Computed values

* NaNb2O4Br3 in Cmm2: DFT-r2SCAN formation enthalpy -2.19 eV per atom
* orthorhombic KLiHfSe<sub>3</sub> in Cmcm: DFT-r2SCAN (remark: without LO-TO splitting) highest Γ-point phonon frequency 460 cm^-1
* orthorhombic GeF<sub>2</sub> in P2<sub>1</sub>2<sub>1</sub>2<sub>1</sub>: DFT-r2SCAN electron Fröhlich coupling constant α 6.58, Fröhlich coupling constant for holes 8.36, average energy of the polar LO modes 36 meV, high-frequency relative permittivity used in polaron modelling 2.89, zero-frequency permittivity ε(0) used in polaron modelling 20.1
* ilmenite NaSbO3 in R-3: r2SCAN+rVV10 minimum optical phonon frequency at q = 0 158 cm^-1, ω<sub>max</sub>(Γ) with LO–TO splitting 699 cm^-1
* trigonal Sn(SeO<sub>3</sub>)<sub>2</sub> in P-3: DFT-r2SCAN computed bandgap energy 3.43 eV
* Y2TcH6 in Fm-3m: a learned potential, on a structure that the potential relaxed and DFT didn't V<sub>MLIP</sub> (MLIP-relaxed geometry, not DFT-relaxed) 9.74 Å3/atom, energy of formation ΔE<sub>f</sub> from a machine-learned interatomic potential at the geometry optimized with that potential rather than DFT -0.568 eV per atom, machine-learned force field energy above the hull of competing phases (MLFF-optimised geometry, not optimised by DFT) 40 meV per atom
* monoclinic Na<sub>3</sub>LuF<sub>6</sub> in P2<sub>1</sub>/m: DFT-r2SCAN high-frequency dielectric constant ε<sub>∞</sub> 2.05, minimum optical phonon frequency at q = 0 59 cm^-1, ω<sub>max</sub>(Γ) with LO–TO splitting 486 cm^-1
* rhombohedral CoRh<sub>2</sub>IrS<sub>6</sub> in R-3: DFT-r2SCAN computed bandgap energy 0.00 eV
* rhombohedral LiPt<sub>3</sub>Sn<sub>2</sub> in R-3m: DFT-r2SCAN magnetization M 0.00 μ_B/atom
* Ra2CuZn in R3m: DFT-PBEsol ω<sub>ln</sub> 6.9 meV, λ<sub>ep</sub>⟨(ħω)²⟩ 28 meV²
* tetragonal TiNbCu in I4mm: r2SCAN+rVV10 maximum on-site magnetic moment 0.50 μ_B, μ_0M_s 0.14 T, spin polarization ratio at the Fermi energy (absolute value) 17 %, energy of the lowest non-ferromagnetic order relative to the ferromagnetic state 2 meV per magnetic atom
* RbK(N3)2 in P4/nbm: DFT-r2SCAN maximum phonon frequency ω<sub>max</sub> at the Gamma point (no NAC) 2118 cm^-1, frequency of the most intense Raman mode in the 700–1400 cm⁻¹ range 1366 cm^-1, scattering efficiency S of the strongest band at Raman shifts from 700 to 1400 cm⁻¹ 62.7 10⁻⁹ per cm and steradian, total Raman efficiency S<sub>tot</sub> in the 700–1400 cm⁻¹ window without LO lines 87.1 10⁻⁹ per cm and steradian, integrated intensity of the strongest Raman peak between 700 and 1400 cm⁻¹ relative to the whole spectrum 7 %
* TaPt2 in Immm: DFT-r2SCAN crystallographic density D<sub>x</sub> 20.01 g/cm³, decomposition energy (negative if stable) 17 meV per atom, cohesive energy per atom 7.24 eV per atom, electronic density of states at the Fermi level N(E<sub>F</sub>) 0.50 per eV per atom
* hexagonal YMg<sub>2</sub>ZnN<sub>3</sub> in P6<sub>3</sub>/mmc, temperature: 300: Boltzmann equation in PET-MAD, on a structure that the potential relaxed and DFT didn't average κ<sub>L</sub> at 300 K (MLIP, BTE) 13.17 W/m·K, lattice contribution to the thermal conductivity at 300 K, maximum over all directions (Boltzmann transport, machine-learnt potential) 14.95 W/m·K, lattice contribution to the thermal conductivity at 300 K, minimized over direction (Boltzmann equation, ML interatomic potential) 9.63 W/m·K, anisotropy factor κ<sub>lat</sub>(max)/κ<sub>lat</sub>(min) at T = 300 K from the BTE with MLIP force constants 1.55, isotropic average of κ<sub>l</sub> at 300 K in the absence of isotopic disorder (MLFF-based Boltzmann transport calculation) 13.84 W/m·K, phonon ⟨Γ/ω⟩ at 300 K (MLIP, BTE) 1.2 %
* triclinic Ba(SH)(SeH) in P-1: r2SCAN+rVV10 magnetization M 0.00 μ_B/atom
* cubic perovskite SrGeO<sub>3</sub>: DFT-r2SCAN largest principal effective mass of holes 1.72 m₀, energy separation between the highest and second-highest valence bands at the VBM k-point 0.00 eV, smallest vertical energy difference between the electron band and the next band near the CB edge 5.00 eV, minimum splitting between the top two valence bands near the VBM 0.00 eV
* PbTaBrF6 in Cm: DFT-r2SCAN formation enthalpy -2.94 eV per atom
* cubic Y<sub>4</sub>Ge<sub>3</sub> in I-43d: a learned potential, at 300 K with vibrations, on a structure that the potential relaxed and DFT didn't mean atomic volume at T = 300 K from a machine-learned force field with lattice vibrations 24.52 Å3/atom
* orthorhombic NaGe<sub>3</sub>P<sub>3</sub> in Pmc2<sub>1</sub>: DFT-r2SCAN high-frequency dielectric constant ε<sub>∞</sub> 8.62
* monoclinic K<sub>2</sub>In<sub>2</sub>SnO<sub>6</sub> in C2/m: strained cells' stresses (r2SCAN) longitudinal modulus used as AMSET input 140 GPa
* orthorhombic YGa in Cmcm: r2SCAN+rVV10 crystallographic density D<sub>x</sub> 5.57 g/cm³, decomposition energy (negative if stable) -33 meV per atom, cohesive energy per atom 4.46 eV per atom, electronic density of states at the Fermi level N(E<sub>F</sub>) 0.53 per eV per atom
* AuAlS2 in I-42d: vdW-DF-cx crystallographic density D<sub>x</sub> 5.79 g/cm³
* monoclinic TeO<sub>2</sub> in P2<sub>1</sub>: r2SCAN+rVV10 magnetization M 0.00 μ_B/atom
* monoclinic KSCl<sub>5</sub> in C2: time-dependent LDA position of the main maximum of −Im(1/ε) in TD-DFT 23.1 eV